First-principles data

compound  symmetry  functional  birefringence  refractive index  observed
tetragonal bismuth chloride oxide  P4/nmm, tetragonal  r2SCAN, of the electrons alone, at long wavelengths  0.295  2.354  size of the birefringence = 0.03 (bismoclite, at 589 nm), refractive index = 2.15 (at 589 nm, 298 K)
lead(II) sulfide  Pnma, orthorhombic  r2SCAN, of the electrons alone  0.406  3.399  PbS (Fm-3m): refractive index = 3.88 (at 413.3 nm)